Simulation summary

- ordered Na0.5Li2.5Sb [P3m1, no. 156]: mBJ mean electron effective mass 0.37 m_e